When strontium calcium antimonide (SrCaSb) (I4/mmm) is calculated with r²SCAN, the formation energy is -1.12 eV/atom. We ran optB88-vdW on a neutral Cu vacancy (site 4 of 7) in Pd2Cu13 (P-1) (30-atom cell, Cu-rich) (remark: doubtful: it includes the strain energy of another functional's geometry) and found that its formation energy is 0.74 eV. We ran MACE-MPA-0 (machine-learned potential) on Bi2Sb2AsP3 (Cm) and found that its formation energy is 0.07 eV/atom. We ran LDA on phosphorus replacing tellurium (site 1 of 3) in Y3GeTe2 (C2/m) (1 out of 12) and found that its density of states within about 0.4 eV of the Fermi level is 0.304 states/eV per atom. When Mg2Au4AgAl (R-3m) is calculated with HSEsol, the density of states within about 0.2 eV of the Fermi level is 0.221 states/eV per atom. When iodine replacing selenium in a sheet of PtSSe (1 out of 12) is calculated with PBEsol+SOC (remark: doubtful: it includes the strain energy of another functional's geometry), the substitution energy is 1.06 eV. When silver replacing rhodium (11-fold site) in scandium rhodium phosphide (ScRh6P4) (P-6) (1 out of 18) is calculated with r²SCAN+SOC, the density of states within about 0.4 eV of the Fermi level is 0.415 states/eV per atom. We ran PBEsol on Pb substituting for Tl in RbTlI2 (R3m) (1 in 7) and found that its substitution energy is 1.61 eV. We ran PBEsol on Co2ScBSi (I4mm) and found that its theoretical band gap is 0.00 eV. When germanium replacing gallium (site 2 of 2) in AlGa2B2P5 (Cm) (1 out of 10) is calculated with PET-OMat-S (machine-learned potential), the substitution energy is 0.95 eV. When the neutral silver vacancy in Ca-Pd-Ag compound Ca2Pd3Ag (R-3m) (24-atom supercell, referenced to the pure elements) is calculated with vdW-DF3-opt2 (remark: doubtful: it includes the strain energy of another functional's geometry), the formation energy is 1.44 eV. When Ta substituting for Sc in ScTiMn4 (F-43m) (1 in 4) is calculated with MS0 (remark: doubtful: it includes the strain energy of another functional's geometry), the substitution energy is -0.37 eV. When the neutral hafnium vacancy (site 2 of 2) in hafnium platinum selenide (Hf3PtSe8) (P-3m1) (36-atom supercell, referenced to the pure elements) is calculated with HSE06+D3(BJ) (remark: doubtful: it includes the strain energy of another functional's geometry), the formation energy is 9.32 eV. We ran r²SCAN on the AlIn2As2Sb (010) surface (Cm) (d_slab = 10.8 Å) and found that its electron affinity is 3.97 eV. We ran PBEsol on the Mo3Ti3Ge2Si (10-10) surface (P-62m) (d_slab = 6.0 Å) and found that its surface energy is 2.33 J/m2. When a neutral zirconium-on-vanadium antisite defect in zirconium vanadium oxide (ZrVO4) (P2/c) (24-atom supercell, referenced to the pure elements) is calculated with r²SCAN+rVV10 (remark: doubtful: it includes the strain energy of another functional's geometry), the formation energy is -2.51 eV.